| compound | case | method | remark | lower limit of log10 of the uptake rate on TiN(100) over that on SiO2 at 150 °C | lower limit of log10 of the uptake rate on TiN(100) over that on SiO2 at 250 °C | lower limit of log10 of the uptake rate on TiN(100) over that on SiO2 at 350 °C | upper limit of lg(R_TiN(100)/R_SiO2) at T = 150 °C | upper limit of lg(R_TiN(100)/R_SiO2) at T = 250 °C | upper limit of lg(R_TiN(100)/R_SiO2) at T = 350 °C |
|---|---|---|---|---|---|---|---|---|---|
| bare TiN(100) versus amorphous SiO2 with 4.1 OH per nm² | initial uptake of tricarbonyl(1,3-cyclohexadiene)ruthenium after the inhibitor pyridine (100 Pa; a layer with a one-molecule gap in each cell wherever it stays), precursor at 10 Pa | transition-state theory on r2SCAN+rVV10 (no better than guessing on published processes) | this method missed its lab check on sticking probabilities; first steps on ideal surfaces, not a film's selectivity; one patch of a glass that a learned potential made; the limits are for a further step that takes 1 s or no time; the slab has a lower form; this approach missed its lab check on selectivity; uptake on SiO2 may be too low; uptake on TiN(100) may be too low | -16.7 | -16.1 | -15.7 | -7.3 | -3.7 | -3.5 |